With r2SCAN+rVV10, we obtain for anatase TiO2 with 1 Lu for Ti and 1 interstitial H in 16 formula units (lowest arrangement found, stress-free, space group Pm) (remark: not checked against measurements) a mean Ti–X distance (X = bonded atom) of 1.945 Å, an effective coordination number of Ti of 5.9, a mean Lu–X distance (X = bonded atom) of 2.128 Å, an effective coordination number of Lu of 5.9, a mean H–X distance (X = bonded atom) of 0.974 Å and an effective coordination number of H of 1. With r2SCAN+rVV10, we obtain for anatase TiO2 co-doped with 1 Pb substituting for Ti and 2 interstitial H per 16 formula units (lowest arrangement found, stress-free, space group C2) (remark: not checked against measurements) a mean Ti–X distance (X = bonded atom) of 1.940 Å, a shortest Ti bond length of 1.797 Å, an effective coordination number of Ti of 5.7, a maximum atomic displacement of Ti relative to its ideal position of 0.23 Å, a mean Pb–X distance (X = bonded atom) of 2.417 Å and a shortest Pb bond length of 2.399 Å. Calculations on anatase TiO2 with 1 W for Ti and 2 N for O in 16 formula units (lowest arrangement found, stress-free, space group Pm) with r2SCAN+rVV10 (remark: not checked against measurements) yield a mean Ti–X distance (X = bonded atom) of 1.949 Å, an effective coordination number of Ti of 5.9, a mean W–X distance (X = bonded atom) of 1.907 Å and an effective coordination number of W of 5.1. With r2SCAN+rVV10, we obtain for (Sr, Zr) co-substituted perovskite CaTiO3 (6 Sr on Ca sites and 6 Zr on Ti sites per 8 formula units) (one quasi-random cell, stress-free, space group P1) (remark: not checked against measurements) a mean Ti–X distance (X = bonded atom) of 1.947 Å, a shortest Ti bond length of 1.822 Å, an effective coordination number of Ti of 5.3, a maximum atomic displacement of Ti relative to its ideal position of 0.18 Å and a maximum atomic displacement of O relative to its ideal position of 0.63 Å. With r2SCAN+rVV10, we obtain for anatase TiO2 with 3 Ta for Ti and 1 Li for Ti in 16 formula units (lowest arrangement found, stress-free, space group Pmm2) (remark: not checked against measurements) a mean Ti–X distance (X = bonded atom) of 1.947 Å, a shortest Ti bond length of 1.822 Å, an effective coordination number of Ti of 5.9, a maximum atomic displacement of Ti relative to its ideal position of 0.10 Å, a mean Ta–X distance (X = bonded atom) of 1.961 Å and a shortest Ta bond length of 1.898 Å.